First-principles data

At the r2SCAN level, CoSi (cobalt monosilicide) (Pnma, No. 62) shows a density of states within about 0.2 eV of the Fermi level of 0.485 states/eV per atom.
At the PBEsol level, the lanthanum lithium copper silicide La2LiCuSi2 (P-6m2, No. 187) shows a density of states within about 0.2 eV of the Fermi level of 0.216 states/eV per atom, a shear modulus (Hill average) of 46.28 GPa, a Young's modulus (Hill average) of 114.7 GPa, an elastic constant C11 of 145.8 GPa, an elastic constant C12 of 39.36 GPa and an elastic constant C13 of 49.46 GPa.
According to r2SCAN+rVV10, Ga3AlP2Sb2 (P3m1, No. 156) has a density of states within about 0.2 eV of the Fermi level of 0.021 states/eV per atom.
According to r2SCAN+SOC, the Rh-Pt compound RhPt5 (C2/m, No. 12) has a density of states within about 0.2 eV of the Fermi level of 1.631 states/eV per atom.
According to HSE06, Zr2Si2TeSe (P4mm, No. 99) ((110) biaxial strain, ε = -2%) has a density of states within about 0.2 eV of the Fermi level of 0.077 states/eV per atom, an energy relative to the unstrained cell of 9.459 meV/atom and a mean in-plane stress, positive in tension of -4.067 GPa.
At the LDA level, the Ir-Ni compound Ir2Ni (P-3m1, No. 164) shows a density of states within about 0.2 eV of the Fermi level of 1.326 states/eV per atom, a mean Fermi velocity of 3.862 10⁵ m/s and a largest spin moment on one atom of 0.000 μB.
According to TPSS, AlPN2 (P-4m2, No. 115) (in the AlBN2 lattice) has a density of states within about 0.2 eV of the Fermi level of 0.332 states/eV per atom.
According to LDA, the Co-Cu compound Co7Cu (Fm-3m, No. 225) (remark: doubtful) has a density of states within about 0.2 eV of the Fermi level of 1.174 states/eV per atom.
At the r2SCAN+SOC level, the W-Ru-Cu compound WRu2Cu (Ama2, No. 40) shows a density of states within about 0.2 eV of the Fermi level of 0.726 states/eV per atom.
At the LDA level, ZrCrN (P4/nmm) shows a density of states within about 0.2 eV of the Fermi level of 0.568 states/eV per atom.
According to MS1, the barium lanthanum hafnium oxide BaLaHf2O5 (P4/mmm, No. 123) has a density of states within about 0.2 eV of the Fermi level of 0.152 states/eV per atom.
At the v2-sregTM level, WNbSiGe (Pmm2, No. 25) shows a density of states within about 0.2 eV of the Fermi level of 0.549 states/eV per atom.